Calculated properties

KBaBi2O6 (I-42m, no. 121)
functional: r2SCAN+rVV10, from the optical spectrum
intraband plasma energy ħω_p: 3.88 eV